Calculated properties

## AlAs₂In₃N₂ [Pmm2, no. 25]
r²SCAN results
enthalpy of formation: -0.19 eV atom⁻¹

## Mg-Al compound Mg₂Al [C2/c, no. 15]
SevenNet-l3i5 (machine-learned potential) results
enthalpy of formation: 0.02 eV atom⁻¹